Calculated properties

| Compound | Symmetry | Functional | Remark | Mixing enthalpy with respect to Pa-3 SnO2 and Pa-3 ZrO2 [meV per atom] |
|---|---|---|---|---|
| ZrSnO4 | P2_1/c | PET-OMAD-S (machine-learned potential) | doubtful: the cell and its end members may not have kept one structure | 60.42 |